Computed values

According to r2SCAN + T-matrix and Boltzmann transport, Sc at the Si position in 3C-silicon carbide (space group No. 216) (q = -1, without phonon-carrier scattering) (remark: this method missed its lab check on dopants that give free carriers; the defect's scattering is probably a little low; may not be converged in the phonon mesh) has a phonon thermal conductivity at 300 K and a defect density of 1 × 10¹⁷ cm⁻³ of 504 W m-1 K-1, a lattice component of the thermal conductivity at 300 K with 1 × 10¹⁸ defects per cm³ of 491 W m-1 K-1, a k_L (300 K, defect conc. 1e19 cm⁻³) of 417 W m-1 K-1, a 300 K lattice thermal conductivity at a defect density of 1E20 cm-3 of 258 W m-1 K-1 and a lattice part of the thermal conductivity at 300 K with 1 × 10²¹ defects per cm³ of 119 W m-1 K-1.